r²SCAN+rVV10 run on a shorted capacitor of wurtzite Ga0.67Sc0.33N (0001) between Al-ended RuAl(001) electrodes, 8 cation planes thick, ordered alloy with zigzag chains of the rarer cation, CsCl-type RuAl strained to fit the film, abrupt single-domain model, planes counted from the interface that the polarization points away from (remark: not checked against measurements) finished: out-of-plane polar cation-anion offset in cation plane 1 = 0.61 Å, out-of-plane polar cation-anion offset in cation plane 2 = 0.58 Å, out-of-plane polar cation-anion offset in cation plane 3 = 0.58 Å, out-of-plane polar cation-anion offset in cation plane 4 = 0.58 Å, out-of-plane polar cation-anion offset in cation plane 5 = 0.58 Å, out-of-plane polar cation-anion offset in cation plane 6 = 0.58 Å